At the HSE06+D3(BJ) level, trigonal Sn₂WMoS₈ in P3m1, trigonal (-0.5% uniaxial strain along [1-100]) shows a calculated VBM–CBM gap of 0.27 eV. At the DFT (PBEsol) level, tetragonal Pd₅Ag₂As in I4/mmm, tetragonal (-0.75% biaxial strain in the (110) plane) shows a calculated VBM–CBM gap of 0.00 eV.